Formula  Space group  Case  Method  Surface energy per unit area [J m-2]
(110)-oriented Fe₂RuPb surface  Fm3̄m  t_film = 8.7 Å  SevenNet-0 (machine-learned potential)  0.28